Simulation summary

At the r2SCAN level, the complex formed by Li incorporated on the Ga sublattice and Mn incorporated on the Ga sublattice (LiGa–MnGa) in gallium nitride (GaN) (charge -2, Cs symmetry, local vibrational mode: the 6th highest of 8, in a phonon gap) (remark: its lab check passed, but had no case like this) shows a harmonic frequency shift on replacing the defect's ⁷Li with ⁶Li of 8.4 cm^-1. At the r2SCAN level, Ag on Zn's site next to Al on Zn's site in wurtzite ZnO (P63mc) (charge 0, C1 symmetry, local vibrational mode: the highest of 8, mainly a stretch of O-Al) (remark: its lab check passed, but had no case like this) shows a Δω_harm (¹⁶O → ¹⁸O at an O site 1.75 Å from the defect Al) of -25.1 cm^-1. According to r2SCAN, the complex formed by B incorporated on the Ge sublattice and an O interstitial defect (B_Ge–O_i) in zinc-blende SiGe (an ordered alloy, charge -1, Cs symmetry, local vibrational mode: the highest of 11, shared by the defect's B and O) has a harmonic ¹⁶O → ¹⁸O isotope shift for the defect O atom of -47.2 cm^-1, a change in harmonic wavenumber when the defect's boron-11 atom is replaced by boron-10 of 12.6 cm^-1 and a ²⁸Si→³⁰Si isotope shift of the harmonic frequency for one Si atom 1.59 Å from the defect's O of -3.3 cm^-1. At the r2SCAN level, N on P's site next to Si on In's site in zinc-blende InP (F-43m) (charge +1, C3v symmetry, local vibrational mode: the 2nd highest of 6, 2-fold degenerate) shows a Δω_harm (²⁸Si→³⁰Si at defect Si) of -6.0 cm^-1 and a harmonic wavenumber shift Δν for ¹⁵N-for-¹⁴N substitution at the defect's nitrogen atom of -5.1 cm^-1. According to r2SCAN, the complex formed by O incorporated on the As sublattice and a H interstitial defect (O_As–H_i) in gallium arsenide (GaAs) (charge +2, Cs symmetry, local vibrational mode: the 2nd highest of 5, a bend or wag of H across its bond to O) has a deuterium isotopic shift Δν in the harmonic approximation (D substituted for the defect H) of -272.2 cm^-1, a ratio of harmonic wavenumbers before and after replacing the H atom in the defect with deuterium of 1.379 and a harmonic ¹⁶O → ¹⁸O isotope shift for the defect O atom of -2.3 cm^-1. According to r2SCAN, the complex formed by Al incorporated on the La sublattice and Y incorporated on the La sublattice (AlLa–YLa) in hexagonal lanthana (P-3m1, No. 164) (charge 0, C1 but nearly Cs symmetry, local vibrational mode: the highest of 4, mainly a stretch of O-Al) (remark: its lab check passed, but had no case like this) has a Δω_harm (¹⁶O → ¹⁸O at an O site 1.78 Å from the defect Al) of -6.8 cm^-1. According to r2SCAN, the complex formed by C incorporated on the Al sublattice and C incorporated on the Al sublattice (CAl–CAl) in corundum (aluminum oxide) (charge +4, Ci symmetry, local vibrational mode: the 2nd highest of 6, shared by the defect's C and C) (remark: its lab check passed, but had no case like this) has a ¹²C→¹³C isotope shift of the harmonic frequency with both defect C atoms substituted of -41.7 cm^-1. At the r2SCAN level, O on N's site next to interstitial H in BN (F-43m) (charge 0, C3v symmetry, local vibrational mode: the highest of 2, mainly a stretch of B-H) shows a deuterium isotopic shift Δν in the harmonic approximation (D substituted for the defect H) of -834.2 cm^-1, a ratio of harmonic wavenumbers before and after replacing the H atom in the defect with deuterium of 1.372 and a harmonic isotope shift for ¹¹B → ¹⁰B at a B atom 1.12 Å from the defect's H of 8.2 cm^-1. At the r2SCAN level, the complex formed by B incorporated on the Be sublattice and F incorporated on the O sublattice (BBe–FO) in wurtzite beryllium oxide (charge 0, C1 symmetry, local vibrational mode: the only one) (remark: its lab check passed, but had no case like this; may lie within the host's longitudinal optical band) shows a change in harmonic wavenumber when the defect's boron-11 atom is replaced by boron-10 of 27.4 cm^-1. At the r2SCAN level, vanadium (V, which isn't a vacancy) on Si's site next to interstitial C in 4H-SiC (P63mc) (4H polytype, charge +3, Cs symmetry, local vibrational mode: the highest of 4, an asymmetric C-C-C stretch) shows a harmonic isotope shift ν(¹³C) − ν(¹²C) for substitution of the defect C atom of -36.8 cm^-1 and a harmonic isotopic shift Δν relative to ¹²C on ¹³C labeling of a single site 1.41 Å from the C of the defect of -11.1 cm^-1. At the r2SCAN level, the complex formed by C incorporated on the S sublattice and C incorporated on the S sublattice (CS–CS) in 2H-tungsten disulfide (P6_3/mmc, No. 194) (2H polytype, at the measured lattice, charge -1, D3h symmetry, local vibrational mode: the 3rd highest of 5, shared by the defect's C and C) shows a ¹²C→¹³C isotope shift of the harmonic frequency with both defect C atoms substituted of -25.9 cm^-1. According to r2SCAN, the complex formed by N incorporated on the P sublattice and a P monovacancy (NP–VP) in gallium phosphide (GaP) (charge +1, C1 symmetry, local vibrational mode: the highest of 3, mainly a stretch of Ga-N) has a harmonic wavenumber shift Δν for ¹⁵N-for-¹⁴N substitution at the defect's nitrogen atom of -16.8 cm^-1. According to r2SCAN, Zr on Ga's site next to interstitial H in β-Ga2O3 (C2/m) (charge 0, at a 6-fold site of Ga, Cs symmetry, local vibrational mode: the 3rd highest of 3) has a deuterium isotopic shift Δν in the harmonic approximation (D substituted for the defect H) of -312.4 cm^-1 and a ratio of harmonic wavenumbers before and after replacing the H atom in the defect with deuterium of 1.369. According to r2SCAN, the complex formed by N incorporated on the O sublattice and Si incorporated on the Y sublattice (NO–SiY) in bixbyite yttria (charge +4, C1 symmetry, local vibrational mode: the 4th highest of 6) (remark: its lab check passed, but had no case like this) has a Δω_harm (²⁸Si→³⁰Si at defect Si) of -4.1 cm^-1, a harmonic wavenumber shift Δν for ¹⁵N-for-¹⁴N substitution at the defect's nitrogen atom of -1.9 cm^-1 and a Δω_harm (¹⁶O → ¹⁸O at an O site 1.65 Å from the defect Si) of -23.9 cm^-1. At the r2SCAN level, the complex formed by B incorporated on the Al sublattice and Zr incorporated on the Al sublattice (BAl–ZrAl) in aluminum nitride (AlN) (charge -1, Cs symmetry, local vibrational mode: the highest of 2, mainly a stretch of N-B) shows a change in harmonic wavenumber when the defect's boron-11 atom is replaced by boron-10 of 34.9 cm^-1 and an isotopic shift in harmonic frequency on replacing ¹⁴N with ¹⁵N at a site 1.44 Å from the defect's B of -12.5 cm^-1.